Computed values

| Crystal | Symmetry | Functional | Result |
|---|---|---|---|
| CsVSe2S | P-1 | r2SCAN+rVV10 | hole mass (along a) 0.67 m_e; hole mass (at 17° from b) 44 m_e |
| K₃ScCr₂S₆ | C2/m | r2SCAN | hole mass (at 15° from a) 2.8 m_e; hole mass (along b) 3.7 m_e; hole mass (at 15° from the normal to the ab plane) 8.3 m_e |